Within optB88-vdW//r²SCAN+rVV10, the reaction Si-H* + Si2H6 → Si-SiH2(SiH3)* + H2 on Si(110) at 1 ML H coverage (one H on every top-layer Si) (supercell area of 1.25 nm²) (remark: not checked against measurements) is found to have an energy of the adsorbed products relative to the separated reactants of -0.34 eV, a reaction energy including product desorption, relative to the separated reactants of -0.27 eV and an E_des of the gaseous product of 0.07 eV. Within scalar-relativistic ωB97M-V, a pair of neutral Li and Ni atoms in vacuum (lowest state found, head-on (180° c.m. scattering), c.m. energies) (remark: not checked against measurements) is found to have an internuclear separation at closest approach for E = 1 eV of 1.459 Å, an internuclear separation at closest approach for E = 3 eV of 1.311 Å, an internuclear separation at closest approach for E = 10 eV of 1.035 Å, an internuclear separation at closest approach for E = 30 eV of 0.823 Å, an internuclear separation at closest approach for E = 100 eV of 0.606 Å and an internuclear separation at closest approach for E = 300 eV of 0.4175 Å. An O atom (bonded to 2 In and 1 Ga; 3.55 Å from the defect) at interstitial H (charge -1; as a hydroxyl; nearest metals Ga at 2.4 Å, Zn at 2.5 Å, Zn at 2.9 Å, Zn at 2.9 Å and Ga at 3.1 Å) in non-crystalline InGaZnO4 formed by cooling at 3 kelvin per picosecond was studied in HSE06 on r²SCAN geometries (remark: such values missed their lab check; a learned potential made the glass; metals trap two of the electrons, and in HSE06 such forms are almost never as stable as charge +1), where its NQCC C_Q for ¹⁷O equals 4.65 MHz. An O atom (neighbours Ga at 1.88 Å (which has 5 O), Ga at 1.90 Å (5 O), Ga at 1.95 Å (5 O); H at 2.21 Å; 2.21 Å from the defect) at interstitial H (charge 0; as H on metal; nearest metals Ga at 1.8 Å, Ga at 2.5 Å, Ga at 2.5 Å, Ga at 2.8 Å and Ga at 3.0 Å) in non-crystalline Ga2O3 was studied in HSE06 on r²SCAN geometries (remark: a learned potential made the glass; this form is never the stable one in HSE06), where its s contribution to the local spin moment in the PAW sphere equals 0.005 electrons and its p-orbital spin population in the atom's PAW sphere equals 0.051 electrons. Within r²SCAN-D4//ωB97X-D3(BJ), the gas-phase dissociative electron attachment e⁻ + AlCpH → AlH + Cp⁻ (remark: not checked against measurements) is found to have a thermodynamic energy threshold E_thr at 0 K of 0.70 eV. gaseous Fe(dmbd)(CO) (name: carbonyl(2,3-dimethylbutadiene)iron) was studied in ωB97M-V//ωB97X-D3(BJ) (remark: not checked against measurements; spin-contaminated), where its adiabatic ionisation potential (AIP) equals 6.08 eV. Within HSE06-D3(BJ)//r²SCAN+rVV10, the etch step (*O)3Si(CH3) + HF(g) → (*O)2SiF(CH3) + *OH (HF breaking the Si-O back bond) on a-SiO2 with a surface Si-CH3 concentration of 4.1 × 10¹⁴ cm⁻² (Si center with bond distances of 1.62, 1.64 and 1.67 Å to O and 1.85 Å to C before reaction, 1.62 Å bond cleaved, 1.45 nm² simulation cell) (remark: not checked against measurements; one patch of a glass that a learned potential made; one site of one small amorphous model) is found to have an E_ads = E(surface + reactant) − E(surface) − E(reactant) of -0.38 eV and a ΔE_r for the best of the sites examined (separated reactants to product) of -2.07 eV. The reaction Zr* + 4 F* + 3 SiCl4(g) → ZrFCl3(g) + 3 SiFCl3(g) at the added Zr atom (originally bonded to 6 F) on β-ZrF4(100) slab with one ZrF4 unit added (cell area 1.54 nm²) was studied in r²SCAN+rVV10 (remark: this method missed its lab check on which materials etch), where its overall energy of reaction per atom etched equals 1.00 eV. Within HSE06 hybrid DFT, the fluorine-fluorine pair (F_O–F_i) in m-HfO2 (energetically preferred configuration in each charge state) (remark: not checked against measurements) is found to have an Ω_rel for q = -1 with E_F at the valence-band maximum of 3.3 Å3 and a defect relaxation volume in charge state -1 at E_F = E_CBM of 3.2 Å3. Within B2GP-PLYP-D3(BJ)//ωB97X-D3(BJ), gaseous IF6 (name: iodine hexafluoride) (remark: not checked against measurements) is found to have an IE_v of 11.04 eV, an adiabatic ionisation potential (AIP) of 10.43 eV, a vertical EA of 4.22 eV, an adiabatic electron affinity E_ea of 5.28 eV and an E(neutral) − E(anion) at the anion's equilibrium geometry of 6.14 eV. Within scalar-relativistic r²SCAN, a pair of neutral He and Sc atoms in vacuum (lowest electronic state found, unrestricted calculation) is found to have a number of spin-up minus spin-down electrons with the atoms 0.05 Å apart of 5, a number of spin-up minus spin-down electrons with the atoms 0.07 Å apart of 5, a number of spin-up minus spin-down electrons with the atoms 0.1 Å apart of 5, a number of spin-up minus spin-down electrons with the atoms 0.125 Å apart of 5, a number of spin-up minus spin-down electrons with the atoms 0.15 Å apart of 3 and a number of spin-up minus spin-down electrons with the atoms 0.2 Å apart of 3. Within r²SCAN-D4//ωB97X-D3(BJ), e + WF2 → F + WF+ + 2e (dissociative ionization, gas phase) (remark: not checked against measurements; a ground state's spin is unsure) is found to have a thermodynamic energy threshold E_thr at 0 K of 14.12 eV. Within r2SCAN meta-GGA, heavily doped InGaZnO4 (R3m) in which 1.4×10²¹ silicon atoms per cm³ replace 11.1% of the gallium atoms (periodically doped crystal, Ga and Zn segregated by layer, neutral dopants, cell held at the pristine r2SCAN size and shape, no spin-orbit interaction) (remark: the same calculation in HSE06 missed its lab check) is found to have a computed ΔE_g (undoped host, same electron density, jellium background) of -0.002 eV, an absorption-edge blueshift for the pristine host with as many added electrons and a uniform compensating background of 1.355 eV, an optical mass of the pristine host at the same free-electron density with compensating jellium of 0.465 m_0 and an unscreened Drude plasma energy with the dopants replaced by jellium at the same free-electron density of 2.01 eV. An ordered monolayer of the phosphonic acid C11H25O3P (R-PO(OH)2 → RPO3H* + H*, R = undecyl, H* on a surface anion) on bare (101) surface of anatase TiO2 (Γ = 3.45 molecules nm⁻², 2/cell) was studied in rev-vdW-DF2 (remark: not checked against measurements), where its SAM formation energy per molecule vs the unfunctionalized surface and gas-phase precursor (negative if exothermic) equals -2.96 eV and its grafting energy per unit area from the vapour onto the ungrafted surface (negative = favourable) equals -10.2 eV/nm². gaseous Si(GeH3)F3 (name: trifluoro(germyl)silane) was studied in ωB97M-V//ωB97X-D3(BJ) (remark: not checked against measurements), where its adiabatic ionisation potential (AIP) equals 10.42 eV, its adiabatic electron affinity E_ea equals 0.08 eV and its E(neutral) − E(anion) at the anion's equilibrium geometry equals 1.65 eV. Within r²SCAN+rVV10, HfCl4 on β-Si3N4(0001) with 6.0 Si-H and 6.0 NH per nm² (associative (non-dissociative) adsorption at 0.67 nm⁻²) is found to have a net atoms-in-molecules (Bader) charge on the adsorbate of -0.05 e and a vacuum energy level shift on adsorption of 0.51 eV. N_S in a puckered GeS single layer without substrate was studied in rev-vdW-DF2 (remark: not checked against measurements), where its E_f (q = 0) relative to N2 gas and α-S equals 1.99 eV. amorphous InGaZnO with metal composition In:Ga:Zn = 1:1:4 in atomic ratio was studied in TASK (remark: a learned potential made the glass; not checked against measurements), where its average effective electron mass equals 0.284 m_0. cubic LiPdIn2 (Fm-3m) was studied in RPBE (remark: not checked against measurements), where its Fermi surface area (both spin channels included) equals 26.1 Å⁻², its ⟨v_F⟩ equals 11.2 ×10⁵ m/s and its electronic density of states at the Fermi energy, N(E_F) equals 0.289 states/(eV atom). Within ωB97M-V//ωB97X-D3(BJ), the gas-phase abstraction Pt(CH3)2(cod) + CH3 → Pt(CH2)(CH3)(cod) + CH4 (cod: 1,5-cyclooctadiene) is found to have an Eckart tunnelling factor κ at 100 °C for the highest TS of 8.2, an Eckart tunnelling factor κ at 200 °C for the highest TS of 3.4, an Eckart tunnelling factor κ at 300 °C for the highest TS of 2.3 and an Eckart tunnelling factor κ at 400 °C for the highest TS of 1.8. gaseous Co(CO)(NO)(N2) (name: carbonyl(dinitrogen)(nitrosyl)cobalt) was studied in binary-encounter-Bethe (BEB) theory on Hartree-Fock orbitals with an ωB97M-V threshold (remark: not checked against measurements; its ionization threshold is unsure; Hartree-Fock's electronic state may differ from DFT's; spin-contaminated), where its electron-impact total ionization cross section (TICS) at 50 eV equals 8.58 Å², its electron-impact total ionization cross section (TICS) at 70 eV equals 9.85 Å², its electron-impact total ionization cross section (TICS) at 100 eV equals 10.3 Å², its electron-impact total ionization cross section (TICS) at 200 eV equals 9.29 Å², its electron-impact total ionization cross section (TICS) at 500 eV equals 6.10 Å² and its electron-impact total ionization cross section (TICS) at 1000 eV equals 3.89 Å². Within r²SCAN+rVV10 with HSE06 band edges, a substitutional bismuth impurity at the tungsten site (BiW) in tungstenite (WS2) (P63/mmc) (remark: not converged with the cell's size; a lower state may be missing; this method missed its lab check on levels) is found to have a zero-phonon transition energy for electron capture by the q = 0 defect of 1.23 eV, a relaxation energy E_rel (electron capture, initial charge 0) of 0.02 eV and a PL band width W(300 K) for electron capture by the 0 state of 0.08 eV. Within PBEsol (partly with r²SCAN force constants) + T-matrix and Boltzmann transport, Fe on C's site in 4H-SiC (P63mc) (4H polytype, quasi-cubic (k) C site, charge +2, 2 unpaired electrons, Fe relaxed off the site, no free-carrier scattering, averaged over directions) (remark: the same calculation in r2SCAN missed its lab check on dopants that give free carriers; the defect's scattering is probably a little low; leaves out scattering by the defect's spin or reorientation; may not be converged in the phonon mesh; from a small supercell, whose images affect the defect strongly; rough, as it relaxed to another structure than r2SCAN's; that move may be an artifact of one k-point; sensitive to a small gap between the defect's levels) is found to have a critical defect concentration for a 10% drop in κ_L at 300 K of 1.3e+18 cm⁻³ and a critical defect concentration for a 50% drop in κ_L at 300 K of 2.1e+19 cm⁻³. a free-standing (101) film of 5 cation layers cut from tetragonal (P42/nmc) Hf0.5Zr0.5O2 (indexed on a 3.6 × 3.6 × 5.2 Å cell, Hf and Zr in alternate planes, with 2 × (O replaced by NH) on each face per 45 Å² cell) was studied in PBEsol on r²SCAN+rVV10 geometries (remark: not checked against measurements), where its surface energy γ (mean of both faces, relative to the crystal and free NH3 and H2O at 0 K) equals 1.88 J/m^2, its energy above the monoclinic bulk (space group P21/c), with NH3 and H2O referenced to the free molecules at 0 K equals 635.2 meV per cation, its polymorph energy of the bulk from which the slab was cut, measured from the monoclinic (P21/c) bulk equals 106.6 meV per cation and its ΔE_rxn of the bare slab with NH3, evolving H2O, per O exchanged for NH (negative if exothermic) equals 0.931 eV. the gas-phase reaction C6H5NH2 + cyclo[OSiH2OSiH2OSiH2] → C6H5NHSiH2OSiH2OSiH2OH (second reactant: a molecular model of a siloxane ring of three Si; surface modeled: silica) was studied in PBE0-D3(BJ)//ωB97X-D3(BJ) (remark: not checked against measurements), where its enthalpy of reaction at 298 K equals 2.4 kJ mol⁻¹. An O atom (bonded to 1 In and 2 Ga; 2.75 Å from the defect) at interstitial H (charge -1; as H on metal; nearest metals Ga at 1.7 Å, Ga at 2.2 Å, In at 2.3 Å, In at 2.9 Å and Ga at 3.1 Å) in amorphous In-Ga mixed oxide with a molar In-to-Ga ratio of 1:1 was studied in HSE06 on r²SCAN geometries (remark: such values missed their lab check; a learned potential made the glass; usually not the lowest form at this charge; includes a lasting rearrangement of the glass), where its NQCC C_Q for ¹⁷O equals 5.64 MHz. the Sb_Si defect in the topmost plane of the Si-terminated (011) surface of IrSi (c > a > b cell setting) was studied in rev-vdW-DF2, where its height of Sb relative to the top atomic plane of the clean surface equals 0.67 Å, its off-site relaxation distance of antimony equals 0.69 Å, its distance from the antimony atom to its nearest iridium neighbor equals 2.72 Å, its distance from the antimony atom to its nearest silicon neighbor equals 2.94 Å, its net charge on antimony (Bader partitioning) equals 0.49 e and its largest shift in a host atom's position equals 0.25 Å. Within ωB97M(2) with measured sublimation enthalpies and rev-vdW-DF2's formation energy of the solid, the reaction Ti(C6H6)2(g) + 3 Al(CH3)3(g) → Al3Ti(s) + 7/2 C6H6(g) + 9 H2(g) (remark: the same calculation in ωB97M-V missed its lab check) is found to have a reaction enthalpy at 298 K of 1.89 eV. RuO4 adsorbed on a full inhibitor layer of ethanethiol (bound by EtSH → C2H5S* + ½ H2; 5.0 per nm²) on clean TiN(100) surface (supercell area of 1.78 nm²) was studied in transition-state theory on rev-vdW-DF2//r²SCAN+rVV10 (remark: not checked against measurements; the adsorbed precursor is ionized, so this holds only at about one per cell; with estimated vibrations), where its Arrhenius activation energy of molecular desorption at 250 °C equals 0.46 eV, its log10 of the molecular desorption rate constant in s⁻¹ at 150 °C equals 9.9, its log10 of the molecular desorption rate constant in s⁻¹ at 250 °C equals 11.0 and its log10 of the molecular desorption rate constant in s⁻¹ at 350 °C equals 11.7. gaseous BMe2(NH3) (name: amminedimethylboron) was studied in ωB97X-D3(BJ), where its center-to-ligand B-C separation equals 1.596 Å, its d(B–N) equals 1.640 Å, its ∠C–B–C equals 120 deg and its C-B-N bond angle equals 108 deg. Ta at the bcc Mo Σ19 (116)[1-10] symmetric tilt boundary (Mo substitutional site, 2.6 Å off the boundary plane, 1 solute/0.61 nm²) was studied in r2SCAN meta-GGA (remark: this method missed its lab check), where its solute binding energy relative to a substitutional site in bulk Mo, negative if bound equals 0.13 eV. the gas-phase dissociative electron attachment e⁻ + InMe2I → InMe2⁻ + I was studied in PBE0-D3(BJ)//ωB97X-D3(BJ) (remark: not checked against measurements), where its thermodynamic energy threshold E_thr at 0 K equals 2.04 eV.